Simulation summary

formula & space group & system & functional & remark & substitutional energy [eV] \\
\hline
ordered NbS$_{0.75}$Se$_{1.25}$ & #156 & arsenic incorporated on the selenium sublattice (site 5 of 5), 1/15 substitution & PBE+D3(BJ) & - & 1.47 \\
ScGaAlN$_{3}$ & #107 & zinc incorporated on the aluminum sublattice, 1-in-5 doping, with -2% equibiaxial strain parallel to (001) & MACE-MPA-0 (machine-learned potential) & doubtful: it relaxed to a cell whose proportions differ from the given one's by over 8% & 2.58 \\
ordered InSb$_{0.25}$P$_{0.75}$ & #215 & sulfur incorporated on the phosphorus sublattice, 1/12 substitution & r2SCAN & - & 0.00 \\
In3Al2P2As3 & Cm & Ge substituting for In (next to 1 As and 3 P), 1 in 9 & PBE & - & 1.09 \\
ordered AlP$_{0.75}$As$_{0.25}$ & #160 & germanium incorporated on the aluminum sublattice (site 3 of 4), 1/16 substitution & PBE+D3(BJ) & doubtful: it includes the strain energy of another functional's geometry & 1.81 \\
PtPdSi & F-43m & Fe substituting for Pd, 1 in 8 & PBE & doubtful & 0.54 \\
ordered Ge$_{0.75}$Si$_{0.25}$ & #156 & aluminum incorporated on the germanium sublattice (site 6 of 9), 1/27 substitution & optB88-vdW & doubtful: it includes the strain energy of another functional's geometry & 0.11 \\
ScAuGe & #186 & indium incorporated on the gold sublattice, 1/12 substitution & MACE-MPA-0 (machine-learned potential) & - & 1.64 \\
Hf$_{3}$Ti$_{3}$C$_{2}$N$_{4}$ & #8 & tin incorporated on the titanium sublattice (next to 1 C and 5 N), 1/9 substitution & r2SCAN & - & 6.20 \\
Pd$_{5}$CdAs & #123 & silicon incorporated on the arsenic sublattice, 1/4 substitution & r2SCAN & - & -0.51 \\
NaCl-type PaN & - & tantalum incorporated on the protactinium sublattice, 1/27 substitution & PBEsol & - & 1.36 \\
ZrCl$_{4}$ & #2 & selenium incorporated on the chlorine sublattice (1-fold site), 1/24 substitution & r2SCAN+D3(BJ) & - & 2.93 \\
TiTaAl$_{2}$ & #47 & niobium incorporated on the tantalum sublattice, 1/8 substitution & PBEsol & - & -0.16 \\
CoNiSi$_{4}$ & #123 & aluminum incorporated on the silicon sublattice, 1-in-16 doping, with -1% equibiaxial strain parallel to (001) & PBEsol & - & 0.02 \\
CuAu-ordered In$_{0.5}$Al$_{0.5}$As & #115 & lead incorporated on the aluminum sublattice, 1-in-8 doping, with +3% equibiaxial strain parallel to (001) & LDA & doubtful: it includes the strain energy of another functional's geometry & 1.45 \\
rutile SnO2 & P42/mnm & Cl substituting for O, 1 in 16 & LDA & doubtful: it includes the strain energy of another functional's geometry & 3.66 \\